First-principles data

compound  space group  system  method  remark  result
α-cristobalite SiO2(101) surface with 4.9 NH2 groups per nm²  -  etch step (*O)2SiF2 + HCl(g) → (*O)SiClF2 + *OH (HCl breaking the Si-O back bond; once the site has reacted with 1 HF), 1.63 nm² cell  r²SCAN+rVV10  the surface is metastable, as it has a lower form; charges from the smooth valence density  net Bader charge on the atoms originating from the gas, with the products adsorbed -0.07 e
a-InGaZnO4 (6.9 OH/nm²)  -  band of the Ga-O stretch of OH bonded to Ga (the lower in wavenumber of 2 such; one mode per cell) at the reacting site before the step O-GaMe2* + H2O → O-GaMe(OH)* + CH4 (earlier: GaMe3 binds at O-H and loses Me as CH4), 1.2 nm² cell  r²SCAN+rVV10  such values missed their lab check in r2SCAN+rVV10; one small patch, and a learned potential made the glass  harmonic normal-mode frequency 629 cm⁻¹; harmonic band position after H → D exchange 639 cm⁻¹
In-Ga-Zn oxide (amorphous, 2:1:3 metal atomic ratio)  -  Zn atom (with a share of the trapped electrons; neighbours O at 2.00, 2.02 and 2.03 Å; nearest metal In at 2.58 Å; 2.36 Å from the defect) at interstitial H (charge -1; as a hydroxyl; nearest metals Zn at 2.4 Å, Ga at 2.4 Å, Zn at 2.4 Å, Zn at 2.7 Å and Ga at 3.1 Å)  LAK ΔSCF on r²SCAN geometries  not checked against measurements; a learned potential made the glass; it may ionize in a larger cell; metals trap two of the electrons, and in HSE06 such forms are almost never as stable as charge +1; without the cell's charged background, about 0.2 eV higher per unit of positive charge  ΔEB(Zn 2p) with respect to the pristine-film Zn average -0.35 eV
bilayer of GaSe-type Ga2SSe (S-Ga-Ga-Se from the bottom) on GaSe in AbbA BccB stacking  -  sites lettered from the bottom, anions in capitals, strained to a common lattice  HSE06-D3(BJ) on r²SCAN+rVV10 geometries  not checked against measurements  electrostatic potential difference (vacuum above minus vacuum below) 200.0 mV
MoF6* dissociation into MoF5* and F* on Si-terminated Mo3Si(110) with 5.2 preadsorbed I atoms per nm²  -  1.35 nm² cell  RPBE//rev-vdW-DF2  any barrier to entering the layer is left out  apparent activation barrier, referenced to the gas-phase reactant -0.21 eV
diamond cubic Si  Fd-3m, no. 227  B_Si–Cr_i, charge +1, Cs but nearly C3v symmetry  HSE06 at r²SCAN's lattice  -  average B–Si bond length (3 bonds of the defect B, 64-site supercell, single k-point) 2.131 angstrom
monoclinic HfO2  P21/c, no. 14  Mg_Hf–Ta_Hf, charge -1  r2SCAN  -  net Bader charge of one hafnium atom located 3.2 Å from the centre of the defect 2.64 e; net Bader charge of one oxygen atom located 3.3 Å from the centre of the defect -1.34 e; net Bader charge of one oxygen atom located 3.4 Å from the centre of the defect -1.38 e; net Bader charge of one oxygen atom located 3.8 Å from the centre of the defect -1.34 e; net Bader charge of one oxygen atom located 4.0 Å from the centre of the defect -1.35 e; mean Bader charge on 2 Hf atoms at 4.4 Å from the defect centre 2.65 e
vacuum-separated Hf0.5Zr0.5O2 (001) slab containing 6 cation layers and constructed from the monoclinic structure (space group P21/c)  -  Hf and Zr in alternate planes, 2×1 cell, bare, doped with 1 Ta for Hf and 1 N for O per 53 Å² cell, dopants in the outermost cation layer at the face with the lower vacuum level before doping  PBEsol on r²SCAN+rVV10 geometries  the same calculation in r2SCAN+rVV10 missed its lab check  E_seg (vs. film center, < 0 favorable) -0.602 eV per Ta
niobium cluster (n = 4) on a bare AlN(10-10) substrate  -  lowest flat-lying form  r²SCAN+rVV10  the flat form isn't level  minimum Nb–Nb distance within the cluster 2.42 angstrom; shortest distance to a surface N atom 2.06 angstrom; Bader net charge on the supported cluster (positive = electron-deficient) 1.14 e; total Hirshfeld spin moment of the cluster 1.8 μB; cluster/support interaction energy with the isolated cluster kept at its adsorbed geometry (positive for attraction) 11.84 eV
single Bi adatom on bare CoSi2(111), ending in a Si-Co-Si trilayer  -  -  transition-state theory on r²SCAN+rVV10  this method missed its lab check on barriers  Γ_hop per path in the easiest direction at 25 °C 43 s⁻¹; Γ_hop per path in the easiest direction at 100 °C 5700 s⁻¹; Γ_hop per path in the easiest direction at 250 °C 1.5e+06 s⁻¹; Γ_hop per path in the easiest direction at 400 °C 3.3e+07 s⁻¹
gaseous PCl2(OtBu)  -  name: (tert-butoxy)dichlorophosphine  binary-encounter-Bethe (BEB) theory on G0W0 levels//ωB97X-D3(BJ)  not checked against measurements  total electron ionization cross section at 70 eV 23.0 Å²; total electron ionization cross section at 100 eV 22.3 Å²; total electron ionization cross section at 200 eV 17.5 Å²; total electron ionization cross section at 500 eV 10.2 Å²; total electron ionization cross section at 1000 eV 6.14 Å²
zircon (ZrSiO4)  -  F_O–N_O, charge +1, spin 1/2, about Cs symmetry, nucleus: O with 1 Si at 1.63 Å and 2 Zr at 2.12 to 2.33 Å, 2.99 Å from the atom with the most spin, mean of 2 alike  HSE06  -  smallest-magnitude principal value of the ¹⁷O hyperfine tensor -1.50 MHz; ¹⁷O HFC principal value Aii (second largest in magnitude) -1.60 MHz; largest-magnitude principal value of the ¹⁷O hyperfine tensor -7.77 MHz; core spin-polarisation contribution to A_iso(¹⁷O) 1.50 MHz
cubic indium aluminum phosphide InAl3P4  P-43m, no. 215  Cu_i center, an ordered alloy, in the growth that favours it most, with chemical potentials relative to the elements of 0 eV for Cu  r²SCAN with HSE06 band edges + a hydrogenic model with r²SCAN's band mass  a lower state may be missing; not checked against measurements  formation energy in the 0 charge state with the Fermi level at the valence band maximum 2.14 eV
In-Ga-Zn oxide (amorphous, 1:2:1 metal atomic ratio)  -  Zn atom (bonded to 4 O; 3.04 Å from the defect) at an O vacancy with one H 2.4 Å away (charge -1; as H on metal; the missing O was bonded to 3 Ga; the metals nearest to the vacant site are Ga at 1.4 Å, Zn at 2.0 Å, Ga at 2.3 Å, Zn at 3.0 Å and Ga at 3.2 Å)  HSE06 on r²SCAN geometries  such values missed their lab check; a learned potential made the glass; metals trap two of the electrons, and in HSE06 such forms are almost never as stable as charge +1  C_Q (e²qQ/h) of ⁶⁷Zn -20.6 MHz
cubic intermetallic NiAl  Pm-3m, no. 221  random distribution of Cu on the Ni sublattice, 25.0 per 100 lattice sites, or 50% of the Ni sites  PBEsol  -  typical Cu–Cu nearest-neighbor distance 2.88 angstrom; typical separation of Cu from its nearest Ni neighbour 2.87 angstrom; typical separation of Cu from its nearest Al neighbour 2.51 angstrom; typical Ni–Ni nearest-neighbor distance 2.90 angstrom; typical separation of Ni from its nearest Al neighbour 2.47 angstrom; typical Al–Al nearest-neighbor distance 2.83 angstrom
O-adsorbed diamond(100) (θ = 7.9 O/nm², clean starting surface: 2×1, symmetric dimers)  -  1.01 nm² cell  r²SCAN+rVV10  a rebuilt layer, which a real surface needn't reach; r2SCAN+rVV10's magnetism here may be an artefact  Q_Bader (mean) of added O bound to 2 C -1.00 e
In-Ga-Zn oxide (amorphous, 1:4:1 metal atomic ratio)  -  O atom (of a hydroxyl; neighbours Zn at 1.91 Å (which has 4 O), In at 2.18 Å (6 O); H at 0.973 Å; 0.97 Å from the defect) at interstitial H (charge +1; as a hydroxyl; nearest metals Zn at 2.4 Å, Ga at 2.6 Å, In at 2.7 Å, Ga at 2.9 Å and Ga at 3.3 Å)  HSE06 on r²SCAN geometries  such values missed their lab check; a learned potential made the glass  oxygen-17 quadrupolar coupling C_Q -6.24 MHz; asymmetry parameter of the nuclear quadrupole interaction 0.75
borophosphosilicate glass with three B and two P to 14 Si (modelled as Si28B6P4O75)  -  reaction P-O + HCl → P-Cl + H-O of one molecule with one P-O bond, at one 1.56 Å bond picked as typical, with the attacked P bonded to 4 O, and the leaving O to 1 P and 1 Si at an angle of 147° to the bond  PBE0-D3(BJ) on r²SCAN+rVV10 geometries  the same calculation in r2SCAN+rVV10 missed its lab check on reaction energies; the glass is a bond-switching model  E(product) − E(empty glass) − E(free molecule) 0.45 eV
NH2 adsorbed on the (111) surface of iridium precovered with 1.9 hfac per nm²  -  1.61 nm² cell, hfac: hexafluoroacetylacetonate  r²SCAN+rVV10//rev-vdW-DF2  the same calculation in rev-vdW-DF2 missed its lab check on clean surfaces; the layer rearranges into a higher form than its reference, and a lower one may exist; the clean surface's cell may differ in width  change in adsorbate binding energy from the clean surface (positive = weakened, negative = strengthened) -0.22 eV
Sn on the Ni site at the (011) twin boundary in MnP-type NiSi  -  3.01 solute atoms per nm²  r²SCAN + Landauer transport  this method missed its lab check on pure metals' clean boundaries; the solute changed the boundary's structure; may not be converged  added area-specific resistance vs. the undoped boundary 0.41 fΩ m²; specific resistance 2.25 fΩ m²; mean probability of electron backscattering at the interface 55.9 %; area-normalized Landauer conductance 0.2487 ×10¹⁵ S/m²
bare (-111) surface of monoclinic ZrO2  -  reaction Zr(OiPr)* + iPrOH(g) → Zr(OiPr)2* + H* (on O) at a top Zr atom (originally bonded to 6 O), 1.33 nm² cell  ωB97M-V//r²SCAN+rVV10  not checked against measurements  reaction energy of ligand uptake -1.79 eV
H-covered GaN(000-1) surface  -  reaction AlCH3(g) + H* → AlH(CH3)* (insertion in a surface bond) at a surface N atom, H on three top atoms in four, 1.05 nm² cell  HSE06-D3(BJ)//r²SCAN+rVV10  not checked against measurements  precursor-state adsorption energy before reaction (negative = bound) -1.85 eV; ΔE_rxn from the separated reactants to the product -2.98 eV
perovskite-phase BaTiO3 with La occupying 2 of the Ba sites and Sc occupying 2 of the Ti sites in 8 formula units  -  one quasi-random cell, stress-free, space group Cm, pseudocubic axes a ≤ b ≤ c  PBEsol on r²SCAN+rVV10 geometries  not checked against measurements  average a-axis dynamical effective charge of oxygen -2.95 e; average Z*bb(O) -2.95 e; mean oxygen Born dynamical charge along c -2.93 e
electron-attachment-induced ligand dissociation of gaseous Co(CO)2(NO)(thf) into Co(CO)2(NO)⁻ and THF  -  thf: tetrahydrofuran  PBE0-D3(BJ)//ωB97X-D3(BJ)  not checked against measurements  thermochemical reaction threshold ΔE(0 K) -1.03 eV